DFT results

* OH-terminated α-cristobalite SiO2(101) with 4.9 single Si-OH groups per nm², band of the O-H stretch of OH bonded to Hf (one mode per cell) at the reacting site after the step Hf-O-H* + AlMe3 → Hf-O-AlMe2* + CH4 (earlier: HfCl4 binds at O-H and loses Cl as HCl, then H2O replaces the grafted group's Cl with OH, releasing HCl (three times)), 1.6 nm² cell: r2SCAN+rVV10 (remark: such values missed their lab check in r2SCAN+rVV10; the product may have lower forms) harmonic vibrational wavenumber ν̃ 3866 cm^-1, anharmonic vibrational frequency in the Morse approximation 3680 cm^-1, harmonic freq. (deuterated, H → D) 2817 cm^-1